Simulation summary

With rev-vdW-DF2, we obtain for the reaction CH3NCH* → CH3NC* + H* on Mo(111) a r(C···H) of the scissile bond in the transition structure of 1.44 angstrom, a ν‡ (magnitude of the imaginary frequency, fixed slab) of 820 cm-1, a net Bader charge of the adsorbate at the transition state of -1.36 e and a zero-point energy contribution to the forward activation barrier of -0.12 eV. Calculations on the surface reaction cyclo[CH2CH2CH2CH2CH2CH2CHCH](ads) → cyclo[CH2CH2CH2CHCH2CH2CHCH](ads) + H(ads) on Ru(0001) with rev-vdW-DF2 yield a r(C···H) of the scissile bond in the transition structure of 1.66 angstrom, a ν‡ (magnitude of the imaginary frequency, fixed slab) of 652 cm-1, a net Bader charge of the adsorbate at the transition state of -0.47 e and a zero-point energy contribution to the forward activation barrier of -0.23 eV. With rev-vdW-DF2, we obtain for the surface reaction cyclo[CCCH2CH2CCHCHCH2](ads) → cyclo[CCCH2CHCCHCHCH2](ads) + H(ads) on Rh(211) a r(C···H) of the scissile bond in the transition structure of 1.59 angstrom, a ν‡ (magnitude of the imaginary frequency, fixed slab) of 827 cm-1, a net Bader charge of the adsorbate at the transition state of -0.57 e and a zero-point energy contribution to the forward activation barrier of -0.14 eV. Calculations on the reaction Ir(CH2CHCHCH2)(Cp)* → Ir(cyclo[CCHCHCHCH])(CH2CHCHCH2)* + H* on Ir(211) with rev-vdW-DF2 (remark: the barrier may be far too high, as the path may not begin at the reactant's lowest pose; DFT didn't follow the whole path) yield a r(C···H) of the scissile bond in the transition structure of 1.11 angstrom, a ν‡ (magnitude of the imaginary frequency, fixed slab) of 43 cm-1, a net Bader charge of the adsorbate at the transition state of -0.15 e and a zero-point energy contribution to the forward activation barrier of -0.05 eV. Calculations on the bond scission of adsorbed CH3CH2CH3 that gives CH3CH2CH2* and H* on cobalt (0001) with rev-vdW-DF2 yield a r(C···H) of the scissile bond in the transition structure of 1.63 angstrom, a ν‡ (magnitude of the imaginary frequency, fixed slab) of 872 cm-1, a net Bader charge of the adsorbate at the transition state of -0.21 e and a zero-point energy contribution to the forward activation barrier of -0.16 eV. Calculations on the reaction CH2* → CH* + H* on N/Ti-terminated TiN(100) with rev-vdW-DF2 yield a r(C···H) of the scissile bond in the transition structure of 1.98 angstrom, a ν‡ (magnitude of the imaginary frequency, fixed slab) of 509 cm-1, a net Bader charge of the adsorbate at the transition state of -0.39 e and a zero-point energy contribution to the forward activation barrier of -0.14 eV. Calculations on the bond scission of adsorbed CH3N(C)CH2C that gives CH3N(C)CHC* and H* on nickel (111) with rev-vdW-DF2 yield a r(C···H) of the scissile bond in the transition structure of 1.56 angstrom, a ν‡ (magnitude of the imaginary frequency, fixed slab) of 988 cm-1, a net Bader charge of the adsorbate at the transition state of -0.69 e and a zero-point energy contribution to the forward activation barrier of -0.16 eV. Calculations on cyclo[CCH2CHCHCHCHCHCH]* → cyclo[CCH2CCHCHCHCHCH]* + H* on Si-terminated PtSi(011) (b < a < c) with rev-vdW-DF2 yield a r(C···H) of the scissile bond in the transition structure of 1.76 angstrom, a ν‡ (magnitude of the imaginary frequency, fixed slab) of 745 cm-1, a net Bader charge of the adsorbate at the transition state of -1.23 e and a zero-point energy contribution to the forward activation barrier of -0.18 eV. Calculations on the bond scission of adsorbed CH3C(CH3)OH that gives CH3C(CH2)OH* and H* on copper (111) with rev-vdW-DF2 yield a r(C···H) of the scissile bond in the transition structure of 1.56 angstrom, a ν‡ (magnitude of the imaginary frequency, fixed slab) of 858 cm-1, a net Bader charge of the adsorbate at the transition state of 0.13 e and a zero-point energy contribution to the forward activation barrier of -0.19 eV.